Q: What does SCAN give for B2 VRu (under 8 GPa)?
A: The mean density of states in a window of roughly ±0.2 eV centred on E_F is 1.442 states/eV per atom and the ⟨v_F⟩ is 3.464 10⁵ m/s.

Task: estimate the DFT (PBEsol) result for monoclinic TiMo2Si3Ge3 (C2).
Answer: average volume per atom 14.2 Å^3/atom

Task: estimate the DFT (PBEsol) result for wurtzite magnesium telluride (under uniaxial strain of -4.5% in the [11-20] direction).
Answer: conduction-band effective mass 0.17 m0

Task: estimate the DFT (PBEsol) result for tetragonal WCu2Al (P4/mmm).
Answer: average volume per atom 13.0 Å^3/atom